First-principles data

| crystal | symmetry | functional | volumetric mass density [g cm⁻³] | energy relative to the most stable decomposition products [meV per atom] | Fermi-level density of states [per eV per atom] |
|---|---|---|---|---|---|
| LaPr4Ga | P-3m1 | DFT-PBEsol | 6.68 | 116 | 1.36 |